Task: estimate the PBEsol result for the orthorhombic NiPdSi2(1 0 0) surface in Pmn2_1, no. 31 (10.2 Å film).
Answer: nearest-neighbor distance averaged over all atoms 2.298 angstrom, separation of the film's two opposite outermost atomic planes 8.404 angstrom and shortest nearest-neighbor distance 2.204 angstrom

Task: estimate the PBE+D3(BJ) result for a 2D form of rhombohedral ZnGeBr6 in R3, no. 146 (1 layer).
Answer: nearest-neighbor distance averaged over all atoms 2.527 angstrom, out-of-plane distance between the outermost atoms 2.946 angstrom and unit-cell edge length a 6.454 angstrom